Computed values

formula & space group & case & method & remark & result \\
\hline
monoclinic Zn$_2$Si$_2$AsP$_3$ & C2 & As vacancy ($\mathrm{V_{As}}$) & r²SCAN with HSE06 band edges & - & zero-phonon transition energy for electron capture by the q = +1 defect 1.18 eV; d$_{FC}$ (electron capture, initial charge state +1) 0.21 eV; mean phonon energy E$_{ph}$ for capture of an electron by the +1 charge state 32 meV; lower bound to the Huang-Rhys S factor for electron capture at a centre in charge state +1 6.7; classical NMP barrier (e⁻ capture, initial charge state +1) 1.12 eV; luminescence band maximum for radiative capture of an electron by the defect with charge +1 0.97 eV \\
(010)-oriented triclinic Cs$_3$MnO$_3$ surface & P-1 & terminated by Cs over Cs and 2 O, from the bulk band edges & hybrid DFT (HSE06) & The ionisation energy lies outside the usual range, so it may be wrong & EA -1.2 eV \\
hexagonal La$_3$BeAlS$_7$ & P6$_3$ & Si replacing Al ($\mathrm{Si_{Al}}$) & r²SCAN with HSE06 band edges & further charges may be stable & (1+/1-) level relative to the valence band maximum 1.74 eV; (1+/1-) level's depth below the conduction band minimum 1.27 eV \\
tetragonal ordered In$_{0.5}$Al$_{0.5}$P & I-42d & Mg replacing In ($\mathrm{Mg_{In}}$) & r²SCAN with HSE06 band edges & - & (0/1-) level relative to the valence band maximum 0.05 eV; (0/1-) level's depth below the conduction band minimum 2.30 eV \\
(10-11)-oriented hexagonal YNi$_4$B surface & P6/mmm & terminated by a half layer of Y over Ni & DFT (r2SCAN) & - & γ$_{surf}$ 2.2 J/m^2 \\
InAsSe & Pnma & - & r²SCAN+rVV10 & - & As–As nearest-neighbor distance 2.57 Å; d$_{NN}$(In–As) 2.60 Å; d$_{NN}$(In–Se) 2.62 Å \\
triclinic K$_2$GeSe$_3$ & P-1 & Se-on-Ge antisite defect ($\mathrm{Se_{Ge}}$) & r²SCAN+rVV10 with HSE06 band edges & - & number of unpaired electrons in the +2 charge state 0.00; number of unpaired electrons in the +1 charge state 1; number of unpaired electrons in the 0 charge state 0.00; number of unpaired electrons in the -1 charge state 1; number of unpaired electrons in the -2 charge state 0.00 \\
(201)-oriented monoclinic ordered Sc$_2$Se$_{0.5}$S$_{2.5}$ surface & C2/m & terminated by a half layer of Se over S & DFT (r2SCAN) & - & γ$_{surf}$ 0.5 J/m^2 \\
ferroelectric orthorhombic HfO$_2$ & - & pair made of Ta replacing Hf and Y replacing Hf ($\mathrm{Ta_{Hf}}$–$\mathrm{Y_{Hf}}$) & hybrid DFT (HSE06) & some electrons of Ta_Hf–Y_Hf(-4) may be the host's own & net magnetic moment of the defect with charge -4 0 μB \\
(111)-oriented monoclinic Mg$_5$CdO$_6$ surface & C2/m & terminated by Mg$_2$O over O, from the bulk band edges & DFT (r2SCAN) & - & ionization energy 5.0 eV \\
(013)-oriented orthorhombic BaMgInAl$_2$ surface & Imm2 & terminated by a half layer of Mg over Al & DFT (r2SCAN) & - & average surface energy of the two slab faces 0.79 J/m^2; directionally averaged mean tensile surface stress f 0.8 N/m \\
luzonite-type In$_{0.25}$Ga$_{0.75}$N & - & C replacing N ($\mathrm{C_{N}}$) & r²SCAN with HSE06 band edges & - & PL band width W(300 K) for hole capture by the -1 state 0.35 eV \\
(100)-oriented monoclinic ZrGe$_2$O$_6$ surface & C2/c & terminated by O over Ge, O and O & DFT (r2SCAN) & - & energy of occupied surface states above the valence band maximum 0.20 eV; directionally averaged tensile surface stress -0.6 N/m \\
cubic ordered CdTe$_{0.25}$Se$_{0.75}$ & P-43m & Co replacing Cd ($\mathrm{Co_{Cd}}$) & r²SCAN+rVV10 with HSE06 band edges & - & number of unpaired electrons in the 0 charge state 3 \\
(100)-oriented tetragonal Ba$_5$Si$_3$ surface & P4/ncc & terminated by Ba over Ba and Si & DFT (r2SCAN) & - & directionally averaged tensile surface stress 0.2 N/m \\
orthorhombic MgSiN2 & Pna21 & C on N's site, site 4a at 0.11 0.16 0.42, in the growth that favours it most & r²SCAN with HSE06 band edges & - & defect formation energy of the +1 charge state for E$_F$ at the valence band edge 0.99 eV; defect formation energy of the 0 charge state for E$_F$ at the valence band edge 1.86 eV; defect formation energy of the -1 charge state for E$_F$ at the valence band edge 3.96 eV \\
(010)-oriented β-TeO$_2$ surface & Pbca & terminated by O over Te, O and O, from the bulk band edges & hybrid DFT (HSE06) & - & ionization energy 7.7 eV \\
monoclinic AgNb(PO$_4$)$_2$ & C2/m & N replacing O ($\mathrm{N_{O}}$), Wyckoff 8j, x = 0.08, y = 0.26, z = 0.67 & r²SCAN with HSE06 band edges & further charges may be stable & (0/1-) level relative to the valence band maximum 1.16 eV; (0/1-) level's depth below the conduction band minimum 1.83 eV \\
LaB2O4Cl & P-1 & (010) surface, ending in Cl over La, O and O, from the bulk band edges & DFT (r2SCAN) & - & ionization energy 7.7 eV \\
(010)-oriented monoclinic Cs$_3$Au$_2$Br$_{11}$ surface & P2$_1$/c & terminated by Br over Cs & r²SCAN+rVV10 & - & energy of occupied surface states above the valence band maximum 0.46 eV; unoccupied surface-state depth (E$_c$ − E$_{ss}$) 0.32 eV; directionally averaged tensile surface stress 0.1 N/m \\
(001)-oriented triclinic RbSbBrF$_3$ surface & P-1 & terminated by Br over Sb, from the bulk band edges & hybrid DFT (HSE06) & - & EA 2.4 eV \\
monoclinic Li$_3$Zn$_2$SbO$_6$ & C2/m & Co replacing Zn ($\mathrm{Co_{Zn}}$), growth conditions most conducive to defect formation & r²SCAN with HSE06 band edges & - & defect formation energy of the +2 charge state for E$_F$ at the valence band edge -3.18 eV; defect formation energy of the +1 charge state for E$_F$ at the valence band edge -2.34 eV; defect formation energy of the 0 charge state for E$_F$ at the valence band edge 0.10 eV; defect formation energy of the -1 charge state for E$_F$ at the valence band edge 4.57 eV \\
orthorhombic ZrSnS$_3$ & Pnma & neutral S vacancy ($\mathrm{V_{S}}$), S-rich growth conditions, 4c site at fractional coordinates (0.27, 0.25, 0.22) & r²SCAN+rVV10 & - & E$_{form}$ 2.9 eV \\
(100)-oriented marcasite FeTe$_2$ surface & - & terminated by a half layer of Fe over Te, from the bulk band edges & DFT (r2SCAN) & - & ionization energy 4.4 eV \\
Sc2W3O12 & Pbcn & F on O's site, site 8d at 0.17 0.36 0.2 & r²SCAN with HSE06 band edges & - & number of unpaired electrons in the +1 charge state 0.00; number of unpaired electrons in the 0 charge state 1; number of unpaired electrons in the -1 charge state 0.00 \\
(001)-oriented triclinic Mg$_2$V$_2$O$_7$ surface & P-1 & terminated by O over O, Mg and V & DFT (r2SCAN) & - & energy of occupied surface states above the valence band maximum 0.14 eV; directionally averaged tensile surface stress 1.1 N/m \\
HfNb3O6 & R-3 & O vacancy, site 18f at 0.02 0.2 0.67, in the growth that favours it most & r²SCAN with HSE06 band edges & further charges may be stable & defect formation energy of the +2 charge state for E$_F$ at the valence band edge 2.29 eV; defect formation energy of the 0 charge state for E$_F$ at the valence band edge 1.94 eV; defect formation energy of the -1 charge state for E$_F$ at the valence band edge 3.40 eV; defect formation energy of the -2 charge state for E$_F$ at the valence band edge 5.19 eV \\
double perovskite Ba$_2$DySbO$_6$ & - & O vacancy ($\mathrm{V_{O}}$) & r²SCAN with HSE06 band edges & further charges may be stable & full width at half maximum of the emission band at 300 K for electron capture at charge +1 0.70 eV \\
tetragonal SrTe$_3$O$_8$ & P4$_2$/m & C replacing O ($\mathrm{C_{O}}$), 8k site at (0.19, 0.59, 0.19) & r²SCAN with HSE06 band edges & further charges may be stable & (1+/0) level relative to the valence band maximum 2.21 eV; (1+/0) level's depth below the conduction band minimum 1.51 eV \\
orthorhombic ordered Cd$_{0.5}$Zn$_{0.5}$S & Pmc2$_1$ & Cd vacancy ($\mathrm{V_{Cd}}$) & r²SCAN with HSE06 band edges & further charges may be stable & full width at half maximum of the emission band at 300 K for electron capture at charge -1 0.32 eV \\
tetradymite (Bi$_2$Te$_2$S) & - & F replacing Te ($\mathrm{F_{Te}}$), growth conditions most conducive to defect formation & r²SCAN+rVV10 with HSE06 band edges & further charges may be stable & formation energy ΔE$_f$ with the Fermi level at the center of the bandgap 0.66 eV \\
SrNi2P2 & I4/mmm & dilute Si solute & DFT (r2SCAN) & it replaces P; with a chemical potential of -0.56 eV for the replaced atom & heat of solution ΔH$_{sol}$ from the pure element 0.27 eV \\